{"compound": "intermetallic MoFe₂Pt₃", "space_group": "P4/mmm, No. 123", "method": "DFT (r2SCAN)", "transverse speed of sound in a polycrystal [km/s]": 2.767, "elastic Debye temperature [K]": 378.5}
{"compound": "ordered Ba₀.₂₅Sr₀.₂₅Ca₀.₅Te₂", "space_group": "P422, No. 89", "method": "PET-MAD-S 1.6 (machine-learned potential)", "transverse speed of sound in a polycrystal [km/s]": 1.946, "elastic Debye temperature [K]": 198.2}
{"compound": "ordered Ta₁.₅Nb₁.₅W₂Mo₂", "space_group": "Cmmm, No. 65", "method": "PET-MAD-S 1.6 (machine-learned potential)", "transverse speed of sound in a polycrystal [km/s]": 2.370, "elastic Debye temperature [K]": 308.2}
{"compound": "LiCdInSe₃ (lithium cadmium indium selenide)", "space_group": "Cm, No. 8", "method": "DFT-PBEsol", "transverse speed of sound in a polycrystal [km/s]": 1.659, "elastic Debye temperature [K]": 186.0}
{"compound": "Sc2Pt10SbAs", "space_group": "I4/mmm", "method": "MACE-MPA-0 (machine-learned potential)", "transverse speed of sound in a polycrystal [km/s]": 1.957, "elastic Debye temperature [K]": 253.8}
{"compound": "intermetallic FePt₃Au₂", "space_group": "C2/m, No. 12", "method": "EAM (force field)", "transverse speed of sound in a polycrystal [km/s]": 1.617, "elastic Debye temperature [K]": 221.7}
{"compound": "ZnCuO₂ (zinc copper oxide)", "space_group": "P4/mmm, No. 123", "method": "vdW-DF3-opt2", "transverse speed of sound in a polycrystal [km/s]": 2.792, "elastic Debye temperature [K]": 440.8}
{"compound": "NbNO", "space_group": "I41md", "method": "DFT (r2SCAN)", "transverse speed of sound in a polycrystal [km/s]": 3.513, "elastic Debye temperature [K]": 498.4}
{"compound": "BaSrGa2F10", "space_group": "C2", "method": "SevenNet-l3i5 (machine-learned potential)", "transverse speed of sound in a polycrystal [km/s]": 2.153, "elastic Debye temperature [K]": 280.3}
{"compound": "Zr4FeCu3", "space_group": "P4/mmm", "method": "DFT-PBEsol", "transverse speed of sound in a polycrystal [km/s]": 2.007, "elastic Debye temperature [K]": 265.7}
{"compound": "ordered LiSrAs₀.₂₅P₀.₇₅", "space_group": "Pm, No. 6", "method": "PET-OMAD-S (machine-learned potential)", "transverse speed of sound in a polycrystal [km/s]": 2.856, "elastic Debye temperature [K]": 339.1}
{"compound": "ordered CaFeO₂Br₀.₅Cl₀.₅", "space_group": "Cm, No. 8", "method": "CHGNet 0.3.0 (machine-learned potential)", "transverse speed of sound in a polycrystal [km/s]": 2.293, "elastic Debye temperature [K]": 295.2}
{"compound": "intermetallic Sc₃VIr₁₂", "space_group": "Im3̄m, No. 229", "method": "PET-OMat-S (machine-learned potential)", "transverse speed of sound in a polycrystal [km/s]": 2.674, "elastic Debye temperature [K]": 359.0}
{"compound": "Ca4Cu8SiGeAs6", "space_group": "I-42m", "method": "MACE-MPA-0 (machine-learned potential)", "transverse speed of sound in a polycrystal [km/s]": 2.116, "elastic Debye temperature [K]": 271.4}
{"compound": "MgHg₂Se₂S", "space_group": "P1, No. 1", "method": "PET-MAD-S 1.6 (machine-learned potential)", "transverse speed of sound in a polycrystal [km/s]": 1.537, "elastic Debye temperature [K]": 171.2}
{"compound": "ordered BeZn₀.₅Cd₀.₅S₀.₅Te₁.₅", "space_group": "C2, No. 5", "method": "MACE-MPA-0 (machine-learned potential)", "transverse speed of sound in a polycrystal [km/s]": 2.124, "elastic Debye temperature [K]": 241.2}
{"compound": "Au9CuAg2", "space_group": "Cmmm", "method": "PET-OMat-S (machine-learned potential)", "transverse speed of sound in a polycrystal [km/s]": 0.949, "elastic Debye temperature [K]": 124.0}
{"compound": "ordered AgAl₀.₅Ga₀.₅STe", "space_group": "C2, No. 5", "method": "PET-OMat-S (machine-learned potential)", "transverse speed of sound in a polycrystal [km/s]": 1.747, "elastic Debye temperature [K]": 196.2}
{"compound": "intermetallic Sr₆LiMgPd₆", "space_group": "C2/m, No. 12", "method": "DFT (r2SCAN)", "transverse speed of sound in a polycrystal [km/s]": 1.923, "elastic Debye temperature [K]": 216.5}
{"compound": "Ga6P5As", "space_group": "C2", "method": "DFT-PBEsol", "transverse speed of sound in a polycrystal [km/s]": 3.427, "elastic Debye temperature [K]": 413.4}
{"compound": "Sr2AgAu5Ga8", "space_group": "I4mm", "method": "MACE-MPA-0 (machine-learned potential)", "transverse speed of sound in a polycrystal [km/s]": 1.312, "elastic Debye temperature [K]": 158.7}
{"compound": "ordered Hf₀.₂₅Zr₁.₇₅O", "space_group": "Cm, No. 8", "method": "DFT (r2SCAN)", "transverse speed of sound in a polycrystal [km/s]": 3.689, "elastic Debye temperature [K]": 485.4}
{"compound": "ordered Ta₀.₅Nb₀.₅Pd₂", "space_group": "Cmmm, No. 65", "method": "DFT (r2SCAN)", "transverse speed of sound in a polycrystal [km/s]": 2.161, "elastic Debye temperature [K]": 289.1}
{"compound": "intermetallic TiNbCo₂Al₁₀", "space_group": "I4/mmm, No. 139", "method": "PET-OMat-S (machine-learned potential)", "transverse speed of sound in a polycrystal [km/s]": 4.162, "elastic Debye temperature [K]": 551.5}